- MgZnO2 (Cmmm): GGA-PBEsol (remark: without LO-TO splitting) highest optical phonon frequency at Γ 590 cm-1
- Ti2NiH2 (I4/mmm): RPA@PBEsol (remark: doubtful: it includes the strain energy of another functional's geometry) ΔEf -0.4 eV atom⁻¹
- La6As2SbBi3 (C2/m, monoclinic): TM density of states N(E) averaged over approximately EF ± 0.4 eV 0.216 states/eV per atom
- CO2 phase I, under an applied pressure of 6 GPa: HSE06+D3 unit cell dimension a 5.129 Å, volumetric mass density 2.167 g cm⁻³, average nearest-neighbor distance 1.158 Å, shortest C–X distance (X in the first shell) 1.158 Å, longest C–X distance (X = first-shell neighbor) 1.158 Å, volume change -25.72 %; vs lab value: CO2 (cP12, Pa-3) at ambient pressure: a = 5.57 Å; CO2 (cubic, Pa-3) at ambient pressure: density 1.56 g/cm³ (194 K)